Calculations on a neutral Sc-site vacancy (6-fold site) in ZnSc2O4 (R3m, #160) (28-atom simulation cell, with respect to the elemental phases) with HSE06 (remark: doubtful: it includes the strain energy of another functional's geometry) yield a ΔE_f of 13.72 eV.

Calculations on a neutral Sr-site vacancy in Fe2Sr2OSe2F2 (I4/mmm, #139) (36-atom simulation cell, with respect to the elemental phases) with r2SCAN+rVV10 (remark: doubtful: it includes the strain energy of another functional's geometry) yield a ΔE_f of 5.92 eV.

Calculations on a neutral Pb-site vacancy (site 2 of 6) in ordered PbS0.5Se0.5 (Cm, #8) (36-atom simulation cell, with respect to the elemental phases) with PET-MAD-S 1.6 (machine-learned potential) yield a ΔE_f of 1.63 eV.

Calculations on a neutral In vacancy in Cu7In (Fm-3m) (32-atom cell, In-rich) with LDA (remark: doubtful: it includes the strain energy of another functional's geometry) yield a ΔE_f of 1.59 eV.

Calculations on a neutral Ga vacancy in MgV2Ga4 (I4/mmm) (28-atom cell, from the pure elements) with SOGGA11 (remark: doubtful: it includes the strain energy of another functional's geometry) yield a ΔE_f of 1.05 eV.

With PBEsol, we obtain for a neutral N-site vacancy (site 2 of 8) in Al6GaScN8 (Pm, #6) (32-atom simulation cell, with respect to the elemental phases) (remark: doubtful) a ΔE_f of 3.68 eV.

Calculations on a neutral Ta-site vacancy (site 1 of 2) in MoWTaP3 (Pmm2, #25) (48-atom simulation cell, with respect to the elemental phases) with HSE06 (remark: doubtful: it includes the strain energy of another functional's geometry) yield a ΔE_f of 3.37 eV.

Calculations on a neutral Hf-on-Mo antisite defect in Pd3MoHf4 (P4/mmm, #123) (32-atom simulation cell, with respect to the elemental phases) with r2SCAN+SOC (remark: doubtful: it includes the strain energy of another functional's geometry) yield a ΔE_f of 0.92 eV.

With LDA, we obtain for a neutral Rh-on-Y antisite in YRhZn (P31m) (27-atom cell, from the pure elements) (remark: doubtful: it includes the strain energy of another functional's geometry) a ΔE_f of 3.21 eV.

With r2SCAN+D3(BJ), we obtain for a neutral Ti-on-Nb antisite defect in Nb2Ti2C3 (P-1, #2) (28-atom simulation cell, with respect to the elemental phases) a ΔE_f of -0.43 eV.

Calculations on a neutral Si-on-Ni antisite in Hf4NiSi (P4/mcc) (24-atom cell, from the pure elements) with MACE-MPA-0 (machine-learned potential) yield a ΔE_f of -1.29 eV.

With HSE06+D3(BJ), we obtain for a neutral Se-on-Te antisite (site 5 of 6) in BiSb5Se3Te6 (P3m1) (45-atom cell, from the pure elements) (remark: doubtful: it includes the strain energy of another functional's geometry) a ΔE_f of 0.00 eV.

With LDA, we obtain for a neutral Se-on-Te antisite defect (site 3 of 3) in Pt4S2Se3Te3 (Pm, #6) (24-atom simulation cell, with respect to the elemental phases) (remark: doubtful: it includes the strain energy of another functional's geometry) a ΔE_f of 0.04 eV.

With HSE06+D3(BJ), we obtain for neutral Cu in an interstitial position in In2BiSbTe6 (Cm, #8) (30-atom simulation cell, with respect to the elemental phases) (remark: doubtful: it includes the strain energy of another functional's geometry) a ΔE_f of 0.36 eV.

With PBEsol, we obtain for a neutral Pd-on-Zr antisite (13-fold site) in Zr4PdAg (P4/mmm) (24-atom cell, from the pure elements) a ΔE_f of 0.50 eV.

With HSE06, we obtain for a neutral N-site vacancy (site 1 of 4) in Al2B5N7 (Cm, #8) (70-atom simulation cell, with respect to the elemental phases) (remark: doubtful: it includes the strain energy of another functional's geometry) a ΔE_f of 4.70 eV.

Calculations on a neutral Zr vacancy (site 1 of 4) in Zr4VCN4 (P1) (30-atom cell, from the pure elements) with PBEsol yield a ΔE_f of 3.73 eV.

With r2SCAN-L, we obtain for a neutral Sb-site vacancy in Ca2Sr3Sb3 (P63/mcm, #193) (32-atom simulation cell, with respect to the elemental phases) (remark: doubtful: it includes the strain energy of another functional's geometry) a ΔE_f of 3.44 eV.

Calculations on a neutral In vacancy (site 3 of 4) in In2AlPAs2 (P3m1) (48-atom cell, from the pure elements) with PET-OMat-S (machine-learned potential) yield a ΔE_f of 2.69 eV.

Calculations on a neutral Sn self-interstitial in Sn2TaS4Se2 (P-3m1, #164) (36-atom simulation cell, with respect to the elemental phases) with r2SCAN+D3(BJ) yield a ΔE_f of 0.72 eV.

With r2SCAN, we obtain for a neutral O vacancy (3-fold site) in NaInGe2O6 (C2/c) (40-atom cell, from the pure elements) a ΔE_f of 3.52 eV.

With r2SCAN+SOC, we obtain for a neutral Cu-on-Ge antisite (4-fold site) in Ca2Pt4CuGe3 (P-4m2) (30-atom cell, from the pure elements) (remark: doubtful: it includes the strain energy of another functional's geometry) a ΔE_f of 0.91 eV.

Calculations on a neutral W-on-Se antisite defect (site 1 of 3) in Mo3WSe6Te2 (Imm2, #44) (24-atom simulation cell, with respect to the elemental phases) with HSE06 (remark: doubtful: it includes the strain energy of another functional's geometry) yield a ΔE_f of 6.13 eV.

With HSE06+D3(BJ), we obtain for a neutral Ti-on-Mo antisite (site 3 of 3) in TiMo3S6Se2 (Pm) (24-atom cell, from the pure elements) (remark: doubtful: it includes the strain energy of another functional's geometry) a ΔE_f of -0.38 eV.

Calculations on a neutral In-site vacancy in In2Y6CO (Fm-3m, #225) (30-atom simulation cell, with respect to the elemental phases) with PBEsol yield a ΔE_f of 4.51 eV.

With r2SCAN, we obtain for a neutral N-site vacancy (next to 3 Mo, 1 Ta and 2 W) in Mo2WTaN4 (C2, #5) (24-atom simulation cell, with respect to the elemental phases) a ΔE_f of 0.90 eV.

With PET-OMat-S (machine-learned potential), we obtain for a neutral Ga-on-Al antisite defect in GaAl2B3N6 (P31m, #157) (36-atom simulation cell, with respect to the elemental phases) a ΔE_f of 2.11 eV.

With SCAN+rVV10, we obtain for a neutral Hf vacancy (site 1 of 2) in Pb3Hf2SnO9 (P3m1) (30-atom cell, from the pure elements) (remark: doubtful: it includes the strain energy of another functional's geometry) a ΔE_f of 16.52 eV.

Calculations on a neutral Rb-site vacancy in NbRb2SeCl5 (I4mm, #107) (36-atom simulation cell, with respect to the elemental phases) with vdW-DF-C09 (remark: doubtful: it includes the strain energy of another functional's geometry) yield a ΔE_f of 5.17 eV.

Calculations on a neutral Li-on-Mg antisite in Li2MgZnN2 (R3m) (24-atom cell, from the pure elements) with PBEsol yield a ΔE_f of 1.51 eV.

With r2SCAN, we obtain for a neutral Ga-site vacancy (site 1 of 6) in Ga6P3As2Sb (Pmm2, #25) (24-atom simulation cell, with respect to the elemental phases) a ΔE_f of 3.78 eV.

Calculations on a neutral Mg-site vacancy (next to 2 Hf and 10 Mg) in HfMg14Ca (P-6m2, #187) (32-atom simulation cell, with respect to the elemental phases) with BEEF-vdW (remark: doubtful: it includes the strain energy of another functional's geometry) yield a ΔE_f of 1.43 eV.